Simulation summary

Q: What does PBEsol ΔSCF on r2SCAN geometries give for a Hf atom (bonded to 2 N at 2.01 to 2.15 Å and 4 O at 2.08 to 2.25 Å; bonded to the added N; 2.2 Å into the amorphous HfO2 from the electrode's outer plane) at N on O's site (2.4 Å into the amorphous HfO2 from the electrode's outer plane) in a stack of TiN(001)/amorphous HfO2/TiN(001) (remark: atoms' shifts narrowly missed their lab check; one small model of the interface; the stack has a lower, rebuilt form; includes a wider rearrangement of the stack; a final state screened by an electron from the metal, up to 1 eV under the poorly screened one; the oxide's binding energies are probably too high)?
A: The difference of the Hf 4f binding energy from that of gaseous HfF4 (the solid's counted from the Fermi level, and the gas's from the vacuum level) is -9.56 eV.

Task: estimate the r2SCAN ΔSCF result for a Hf atom (bonded to 5 O at 1.98 to 2.68 Å and 1 N at 2.10 Å; 2.6 Å from the defect's centre; 2.5 Å into the monoclinic HfO2(001) from the electrode's outer plane) at an O vacancy (1.9 Å into the monoclinic HfO2(001) from the electrode's outer plane) in a stack of m-phase HfO2(001) contacted on both sides by TaN(001) (remark: atoms' shifts narrowly missed their lab check; one small model of the interface; the stack has a lower, rebuilt form; atoms move off their sites; a final state screened by an electron from the metal, up to 1 eV under the poorly screened one; the oxide's binding energies are probably too high).
Answer: difference of the Hf 4f binding energy from that of gaseous HfF4 (the solid's counted from the Fermi level, and the gas's from the vacuum level) -9.40 eV

Task: estimate the PBEsol ΔSCF on r2SCAN geometries result for a Hf atom (bonded to 6 O at 2.01 to 2.20 Å and 1 H at 2.30 Å; bonded to the added H; 3.0 Å into the orthorhombic Hf0.5Zr0.5O2 from the electrode's outer plane that the polarization points away from) at interstitial H (0.9 Å outside the electrode's outer plane that the polarization points away from) in a stack of orthorhombic Hf0.5Zr0.5O2 between W(001) electrodes with 6.0 more O per nm² (remark: atoms' shifts narrowly missed their lab check; one small model of the interface; the stack has a lower, rebuilt form; the oxide's binding energies are probably too high).
Answer: difference of the Hf 4f binding energy from that of gaseous HfF4 (the solid's counted from the Fermi level, and the gas's from the vacuum level) -8.57 eV

Task: estimate the LAK ΔSCF on r2SCAN geometries result for a Hf atom (bonded to 7 O at 2.02 to 2.32 Å; bonded to the added O; 3.0 Å into the monoclinic HfO2(001) from the electrode's outer plane) at interstitial O (1.9 Å into the monoclinic HfO2(001) from the electrode's outer plane) in a stack of monoclinic HfO2(001) between Ti3AlC(001) electrodes (remark: atoms' shifts narrowly missed their lab check; one small model of the interface; the stack's own moments are left out; a final state screened by an electron from the metal, up to 1 eV under the poorly screened one; the oxide's binding energies are probably too high).
Answer: difference of the Hf 4f binding energy from that of gaseous HfF4 (the solid's counted from the Fermi level, and the gas's from the vacuum level) -8.05 eV